First-principles data

Co (cobalt) [Fm$\bar{3}$m], point defect Br$_{\mathrm{i}}$, FM host, most favourable site, Br delivered from HBr with H$_{2}$ given off by r²SCAN on rescaled RPBE geometries (remark: not checked against measurements; the small cell strains the interstitial, raising its energy; this functional tends to overestimate metals' moments) -> solution energy without ZPE correction 7.61 eV, solution energy including RPBE zero-point energy 7.62 eV
Pd(111)/Al$_{0.67}$Sc$_{0.33}$N(0001)/Pt(111) capacitor, listed top to bottom, with wurtzite Al$_{0.67}$Sc$_{0.33}$N, short-circuited, 8 cation planes thick, ordered alloy with zigzag chains of the rarer cation, fcc Pt and fcc Pd strained to fit the film, abrupt single-domain model, polarized toward the top interface, at the interface that the polarization points away from by r²SCAN+rVV10 (remark: not checked against measurements) -> areal density of Al(film)–Pt(electrode) contacts 21.7 per nm², shortest contact distance between film Al and electrode Pt atoms 3.02 Å, mean contact distance d(Al_film–Pt_electrode) 3.05 Å
surface-fluorinated bixbyite In$_{2}$O$_{3}$(111) (F coverage: 3.4 atoms/nm²), ligand transfer F* + Al(CH3)3 → CH3* + AlF(CH3)2, which hands CH3 to a top In atom (originally bonded to 3 O and 3 F; already with 1 CH3 in place of as many F), A = 1.78 nm² per surface cell by RPBE//r²SCAN+rVV10 (remark: not checked against measurements; the reagent may bind far more strongly at the surface's O) -> adsorption energy before reaction (negative if bound) -0.31 eV
amorphous In-Zn mixed oxide with a molar In-to-Zn ratio of 1:5, In atom (bonded to 5 O; 2.87 Å from the defect) at an O vacancy (charge 0; the missing O was bonded to 2 In and 2 Zn; nearest metals In at 1.7 Å, Zn at 1.9 Å, Zn at 2.1 Å, In at 2.9 Å and Zn at 3.2 Å) by r2SCAN meta-GGA (remark: not checked against measurements; a learned potential made the glass; it may ionize in a larger cell; with the core hole its sign may differ) -> In 1s binding energy shift without final-state effects, relative to the In average in the defect-free film 0.39 eV, change in the atom's initial-state In 1s binding energy on introducing the defect 0.08 eV
rutile GeO2 [P42/mnm], N on O's site next to interstitial H, charge +1, Cs symmetry, local vibrational mode: the 2nd highest of 3, a bend or wag of H across its bond to O by r2SCAN meta-GGA -> harmonic wavenumber 1279 1/cm, harmonic vibrational frequency of the deuterated defect (H → D) 929 1/cm, harmonic wavenumber after ¹⁶O → ¹⁸O isotopic substitution of one oxygen atom 0.99 Å from the defect's hydrogen 1277 1/cm
amorphous In-Zn mixed oxide with a molar In-to-Zn ratio of 1:3, Zn atom (bonded to 4 O at 1.96 to 2.03 Å), melt-quench model no. 7, without defects by LAK on r²SCAN geometries (remark: such values missed their lab check; a learned potential made the glass) -> C_Q (e²qQ/h) of ⁶⁷Zn -17.6 MHz
H at the grain boundary of a Σ3 (112)[1$\bar{1}$0] symmetric tilt bicrystal of fcc Al, interstitial solute, 2.56×10¹⁴ atoms/cm² by LAK + Landauer transport (remark: the same calculation in r2SCAN missed its lab check on pure metals' clean boundaries; may not be converged) -> impurity-induced excess boundary resistance (resistance × area) 0.061 fΩ m², AR 0.412 fΩ m², ⟨R⟩, average electron reflection probability 36.4 %, areal Landauer conductance 0.8821 ×10¹⁵ S/m²
an O dangling bond (backed by one Hf) with added H near the interface of amorphous HfO2 on monolayer WSe2, 1.3 Å into the amorphous HfO2 from interface 1 by HSE06+D3(BJ) (remark: one site in one model; includes a wider rearrangement of the stack; the defect moves or rebonds away from this site; a lower structure may be missing; not checked against measurements) -> binding energy (positive if bound) relative to interstitial H 5.3 Å into the amorphous HfO2 (Fermi level at the VBM of monolayer WSe2) 2.06 eV
Ge–Si bond oxidation by H$_{2}$O$_{2}$ in aqueous solution for the Ge(OSiH$_{3}$)$_{2}$(SiH$_{3}$)-SiH$_{3}$ cluster model of SiGe beneath its native oxide, reactants plus 3 explicit H2O, etchant conc. 1 M, multistep oxidative route by ωB97M-V/SMD//B3LYP-D4 (remark: this method missed its lab check; in ωB97M-V/SMD it lies below a neighboring minimum, so is no barrier from that side) -> G$_{rel}$ of the 1st TS (Si–O formation with 2-fold H transfer, 25 °C, separated reactants as reference) 72.9 kJ mol⁻¹
Zr interstitial in hydrogenated amorphous silicon nitride (a-SiN:H, 20 at.% H), ground-state site in each structural model, averaged over models by DD-PBE0 on r²SCAN geometries (remark: not checked against measurements; the glass is a bond-switching model) -> (4+/3+) defect level above the top of the valence band 1.36 eV, (3+/2+) defect level above the top of the valence band 1.40 eV
amorphous In-Ga-Zn oxide (In:Ga:Zn = 1:4:1), In atom (bonded to 5 O; to 6 O without the defect; 2.77 Å from the defect) at an O vacancy (charge +2; the missing O was bonded to 1 In, 1 Ga and 1 Zn; nearest metals Ga at 2.0 Å, Zn at 2.3 Å, In at 2.8 Å, Ga at 3.1 Å and Zn at 3.1 Å) by HSE06 on r²SCAN geometries (remark: such values missed their lab check, which had only other elements; a learned potential made the glass; includes a lasting rearrangement of the glass) -> C_Q(¹¹⁵In) 156 MHz
bilayer of H-MoSTe (Te-Mo-S from the bottom) on H-MoSTe (S-Mo-Te from the bottom) midway between AbA BcB and AbA CaC stacking, stacking notation starts at the bottom, capitals mark anions by r²SCAN+rVV10 (remark: not checked against measurements) -> relative energy with respect to AbA BcB stacking 12.48 meV per unit cell, van der Waals gap (distance between facing atomic planes) 3.831 Å